Task: estimate the r2SCAN result for a free-standing 0.69 nm thick (111) film of AuAl2 (space group Fm-3m) (6 atomic layers, both faces Al-terminated and cut 0.87 Å above the next Au layer).
Answer: separation of atomic planes 1 and 2 from the top after relaxation 0.685 Å, separation of atomic planes 2 and 3 from the top after relaxation 0.854 Å and separation of atomic planes 3 and 4 from the top after relaxation 1.771 Å

Q: What does r2SCAN give for a substrate-free layer, 1.82 nm thick, parallel to the (111) plane of Nb (space group Im-3m, cubic) (19-atomic-layer-thick film) (remark: magnetic here, unlike the bulk, perhaps spuriously)?
A: The separation of atomic planes 1 and 2 from the top after relaxation is 0.709 Å, the separation of atomic planes 2 and 3 from the top after relaxation is 0.819 Å and the separation of atomic planes 3 and 4 from the top after relaxation is 1.074 Å.

Task: estimate the r2SCAN result for a free-standing 1.28 nm thick (001) film of RhSi (space group Pnma) (16 atomic layers, both faces Si-terminated and cut 0.93 Å above the next Rh layer).
Answer: separation of atomic planes 1 and 2 from the top after relaxation 0.797 Å, separation of atomic planes 2 and 3 from the top after relaxation 0.528 Å and separation of atomic planes 3 and 4 from the top after relaxation 0.958 Å

Q: What does r2SCAN give for a free-standing 1.16 nm thick (0001) film of Al3Ir (space group P63/mmc) (9 atomic layers, both faces Al-terminated and cut 1.32 Å above the next Al/Ir layer) (remark: magnetic here, unlike the bulk, perhaps spuriously)?
A: The separation of atomic planes 1 and 2 from the top after relaxation is 1.172 Å, the separation of atomic planes 2 and 3 from the top after relaxation is 1.386 Å and the separation of atomic planes 3 and 4 from the top after relaxation is 1.224 Å.